- neutral complex [Mn(NO₃)₂(H₂O)₄] in water, pentagonal bipyramidal, sextet, ligand bound by 3 O; ligand, in any protonation state: nitrate: ωB97M-V/SMD//B3LYP-D4 with no outer waters lowest Wiberg bond order from Mn to the ligand's O 0.10, highest Wiberg bond order from Mn to the ligand's O 0.12, lowest Wiberg bond order from Mn to water 0.14, highest Wiberg bond order from Mn to water 0.16